gaseous Mo(OAc)3⁺, triplet, cation of: tris(acetato)molybdenum; r2SCAN-D4//ωB97X-D3(BJ) (remark: the singlet is spin-contaminated, so the true gap is probably about twice this); ΔE_elec(singlet − triplet): 0.41 eV
OH-terminated amorphous SiO2 (4.1 OH nm⁻²), reaction AsH3 → AsH2* + H* (with the H going to the surface's O, opening one of the surface's Si-O bonds), 1.45 nm² surface unit cell, gas-phase pressure of 10 Pa; transition-state theory on ωB97M-V//r2SCAN+rVV10 (remark: r2SCAN+rVV10 missed its lab check on sticking probabilities; one patch of a glass that a learned potential made; the product can fall back, so it assumes a further step that takes 1 s; the slab has a lower form); log10 of the site-normalized net reaction rate in s⁻¹ at 150 °C, with competing channels neglected: -22.2; log10 of the site-normalized net reaction rate in s⁻¹ at 250 °C, with competing channels neglected: -18.8; log10 of the site-normalized net reaction rate in s⁻¹ at 350 °C, with competing channels neglected: -17.5; log10 of the site-normalized net reaction rate in s⁻¹ at 450 °C, with competing channels neglected: -16.5
magnesium-doped HfO2 in the polar Pca2_1 phase, Mg on 3.12% of cation sites with compensating V_O on 1.56% of O sites, (001) thin film, in-plane biaxial strain +3%, one Hf31MgO63 quasirandom supercell, homogeneous ferroelectric switching along the polar/spacer layer-exchange path; HSE06 on r2SCAN+rVV10 geometries; computed band gap (at the transition state): 5.37 eV
Si2N2O/Si(001) interface, Si dangling bond (backed by three Si, a centre of the Pb family) near the interface, 0.8 Å into the Si from interface 1, total charge 0, reaction: Si• + H2 → Si-H + H; RPBE (remark: one path at one site in one model; the released atom ends up bonded, not free; an end point may not be fully relaxed; more than one step, with one saddle converged; the same calculation in HSE06 missed its lab check); transition-state energy relative to the isolated neutral dangling bond and gas-phase H2: 1.82 eV
gas-phase reaction Cd(NEt2)2 → Cd(NHEt)(NEt2) + C2H4; PBE0-D3(BJ); modulus of the imaginary harmonic frequency of the transition structure: 1240 1/cm; r‡(C···H), breaking: 1.649 Å; r‡(N···C), breaking: 1.537 Å; N···H separation in the TS structure for the nascent bond: 1.173 Å
Si0.5Ge0.5(100)-(2×1), with one H on each dimer atom, etch step (*Ge)GeH3 + H(g) → *Ge• + GeH4(g) (H• breaking the last Ge-Ge back bond; once the site has reacted with 2 H2), 1.22 nm² cell; HSE06-D3(BJ)//r2SCAN+rVV10 (remark: this method missed its lab check on barriers; its electronic state is in doubt; no saddle was found; one random arrangement of the alloy; semilocal DFT tends to lower or remove radicals' barriers); overall activation barrier including product desorption (maximum energy increase from any state to a subsequent one): 0.36 eV
aqueous oxidation of the Si-Si bond of SiH3-SiH3 (a cluster model of silicon) by peracetic acid with HF, 3 extra waters included explicitly, relative to the preassociated etchant at 1 M, single-step oxidation path; r2SCAN-D4/SMD//B3LYP-D4 (remark: this method missed its lab check); ΔG of the reactant complex vs. separated reactants (25 °C): 26.3 kJ mol⁻¹; Gibbs energy of the transition state relative to the separated reactants (2 Si-O bonds form, Si-Si breaks, O-O breaks and 4 H transfers, 25 °C): 79.4 kJ/mol; ΔG_PC relative to isolated reactants (T = 25 °C): -463.6 kJ mol⁻¹
the gas-phase dissociation GeMeI2 → GeMeI + I; r2SCAN-D4//ωB97X-D3(BJ) (remark: not checked against measurements); BDE at 0 K: 1.69 eV